r2SCAN run on V2GaAl5 [P4/mmm] finished: root mean square Fermi velocity = 2.42 10⁵ m/s
r2SCAN run on Lu2IrGeTe [R3m] finished: root mean square Fermi velocity = 4.44 10⁵ m/s, intermediate-to-minimum plasma frequency ratio = 4.3
r2SCAN run on PdPtTe2 [R3m] finished: root mean square Fermi velocity = 8.58 10⁵ m/s, r2SCAN Drude plasma frequency averaged in the layer plane = 6.83 eV
r2SCAN run on LiSc3O4 [I4/mmm] finished: root mean square Fermi velocity = 6.03 10⁵ m/s
r2SCAN run on Hf3RhN [Cmcm] finished: root mean square Fermi velocity = 3.57 10⁵ m/s
r²SCAN+rVV10 run on NaSr2Sn3 [Cmcm] finished: root mean square Fermi velocity = 5.29 10⁵ m/s, lowest Drude plasma frequency in any crystal direction = 0.60 eV, resistivity–mean free path product = 54.2 10⁻¹⁶ Ω m², product of bulk resistivity and mean free path along the most favourable axis = 22.8 10⁻¹⁶ Ω m², ρλ along the worst axis = 649.2 10⁻¹⁶ Ω m², maximum directional plasma frequency ω_p,max = 3.38 eV
r2SCAN run on TaNbSe [P4/nmm] finished: root mean square Fermi velocity = 3.56 10⁵ m/s, r2SCAN Drude plasma frequency averaged in the layer plane = 3.39 eV
r2SCAN run on LaThPd2P2 [P-3m1] finished: root mean square Fermi velocity = 2.85 10⁵ m/s